When a (1 0 1)-oriented LaMn2Si2 surface [I4/mmm, #139] (film thickness 7.4 Å) is calculated with DFT-LDA (remark: doubtful: it includes the strain energy of another functional's geometry), the surface energy per unit area is 1.9 J/m^2.
When a neutral sodium vacancy defect in NaLiO [P6_3/mmc, #194] (relative to the pure elements, supercell of 24 atoms) is calculated with rSCAN (remark: doubtful: it includes the strain energy of another functional's geometry), the E_form is 2.8 eV.
We ran GGA-PBE on a (0 1 0)-oriented surface of sanmartinite (ZnWO4) (film thickness 11.6 Å) and found that its surface energy per unit area is 0.2 J/m^2.
When ZnAl6 [R-3m, #166] is calculated with GGA-PBE, the D(E) averaged from about 0.4 eV below to about 0.4 eV above E_F is 0.358 states/eV per atom.
We ran rVV10 on a neutral S vacancy (site 7 of 8) in NbW2MoS8 [P3m1] (36-atom cell) and found that its D(E) averaged from about 0.4 eV below to about 0.4 eV above E_F is 0.250 states/eV per atom.
We ran GGA-PBEsol on Si2As3PO14 [P1, #1] and found that its volume is 10 Å^3/atom.
When the (001) surface of HfTiO4 [C2/m] (12.9 Å film) is calculated with GGA-PBEsol, the ionization energy is 6.8 eV.
We ran LAK on S substituting for B (site 1 of 2) in YSc3B8 [P6/mmm] (1 in 16) (remark: doubtful: it includes the strain energy of another functional's geometry) and found that its substitution energy is 0.7 eV.
We ran GGA-PBE on aluminum at the scandium position in rock-salt ScN [Fm-3m, #225] (site fraction 1/16) and found that its a-axis length is 4.490 Å, its average distance from the dopant site to its 6 nearest neighbors is 2.189 Å and its relative change in volume per atom is -1.367 %.
We ran HSE06 hybrid DFT on a (0 0 1)-oriented RuPdSi2 surface [P2_1, #4] (film thickness 4.7 Å) and found that its calculated bandgap energy is 0.6 eV.
When neutral interstitial lead in clausthalite (PbSe) (32-site supercell) is calculated with HSE06 hybrid DFT, the calculated largest gap near E_F is 0.474 eV, the calculated electronic gap between occupied and empty levels is 0.000 eV and the largest local spin magnetic moment μ_spin is 0.183 Bohr magnetons. Measurements on undoped PbSe (Fm-3m) find a band gap of 0.27 eV (approximate).
We ran DFT-LDA on Ag2SnTe3 [Imm2] and found that its D(E) averaged from about 0.2 eV below to about 0.2 eV above E_F is 0.158 states/eV per atom.
When SnMoS4 [Cm, #8] is calculated with PBE+D3(BJ), the D(E) averaged from about 0.2 eV below to about 0.2 eV above E_F is 0.335 states/eV per atom.
When neutral interstitial germanium in Si2GeN4 [P2_1/m, #11] (28-site supercell) is calculated with GGA-PBEsol, the calculated largest gap near E_F is 2.628 eV and the calculated electronic gap between occupied and empty levels is 0.504 eV.
When a neutral H interstitial in Y2TaNbO8 [C2] (24-atom cell) is calculated with r2SCAN meta-GGA, the calculated largest gap near E_F is 3.346 eV and the calculated electronic gap between occupied and empty levels is 0.645 eV.
When La3YSc4O12 [Pm, #6] is calculated with DFT-LDA (remark: doubtful: it includes the strain energy of another functional's geometry), the ΔH_f is -3.9 eV/atom.
When a (0 1 0)-oriented ordered Hf0.5Zr0.5In surface [P2_1/m, #11] (film thickness 8.2 Å) is calculated with DFT-LDA, the D(E) averaged from about 0.2 eV below to about 0.2 eV above E_F is 0.966 states/eV per atom.
We ran LDA+U on a (10-10)-oriented wurtzite ZnO surface [P6_3mc, #186] (film thickness 11.2 Å) (remark: doubtful: it includes the strain energy of another functional's geometry) and found that its surface energy per unit area is 1.2 J/m^2.
We ran GGA-PBE on a (0001)-oriented alpha-Gd surface (film thickness 5.8 Å) and found that its largest local spin magnetic moment μ_spin is 6.963 Bohr magnetons.
We ran r²SCAN+D3(BJ)-ATM on a (0 1 0)-oriented M-YNbO4 surface (film thickness 16.4 Å) and found that its surface energy per unit area is 1.4 J/m^2.
We ran GGA-PBEsol on a (0 1 0)-oriented Fe3CoNi2 surface [C2/m, #12] (film thickness 3.6 Å) and found that its electron work function is 4.5 eV.
We ran PBEsol+D3 on a (11-20)-oriented ordered In0.5Ga0.5Sb surface [P3m1, #156] (film thickness 4.5 Å) (remark: doubtful: it includes the strain energy of another functional's geometry) and found that its surface energy per unit area is 0.5 J/m^2.
We ran GGA-PBE on vanadium at the molybdenum position in ordered W0.5Mo0.5O3 [Amm2, #38] (site fraction 1/4) and found that its a-axis length is 7.459 Å, its b lattice parameter is 5.517 Å, its lattice parameter c is 5.566 Å, its average distance from the dopant site to its 4 nearest neighbors is 1.783 Å and its relative change in volume per atom is -1.190 %.
When Ni8Ag2Cu2SnSb3 [I4/mmm, #139] is calculated with DFT-LDA, the volume is 13 Å^3/atom.
We ran DFT-LDA on Nb2WVO8 [P2/m, #10] and found that its D(E) averaged from about 0.4 eV below to about 0.4 eV above E_F is 0.508 states/eV per atom, its spin polarization around the Fermi energy is 21.47 % and its largest local spin magnetic moment μ_spin is 0.989 Bohr magnetons.
We ran r²SCAN+rVV10 on nickel at the rhodium position in MoRh [R-3m, #166] (in-plane biaxial strain of -1%, (0001) orientation (pseudocubic {111}), 1-in-16 substitution) and found that its D(E) averaged from about 0.4 eV below to about 0.4 eV above E_F is 0.915 states/eV per atom.
When mercury at the aluminum position in V2AlC MAX phase (site fraction 1/8) is calculated with optB88-vdW, the D(E) averaged from about 0.4 eV below to about 0.4 eV above E_F is 0.600 states/eV per atom.
We ran GGA-PBEsol on a neutral tin vacancy defect in ordered Sn0.2Ge0.8 [Cm, #8] (30-site supercell) and found that its D(E) averaged from about 0.4 eV below to about 0.4 eV above E_F is 0.249 states/eV per atom.
We ran DFT-LDA on a sheet of 2H-LaBr2 [P63/mmc] (1 layer) and found that its electron work function is 4.3 eV.
We ran GGA-PBE on a nanosheet of Sn3Te4Se2 (remark: doubtful: the cell and its end members may not have kept one structure) and found that its ΔE_mix vs. isostructural 2D SnTe2 and 2D SnSe2 is 5.693 meV/atom.
When a (0 1 0)-oriented YSc2In2N5 surface [Imm2, #44] (film thickness 9.2 Å) is calculated with r2SCAN meta-GGA, the ionization energy is 4.0 eV.
We ran GGA-PBEsol on gold at the copper position (next to 8 Al and 3 Co) in CoNiCu2Al6 [P3m1, #156] (site fraction 1/6) and found that its a-axis length is 4.061 Å, its lattice parameter c is 9.872 Å, its average distance from the dopant site to its 11 nearest neighbors is 2.655 Å and its relative change in volume per atom is 1.573 %.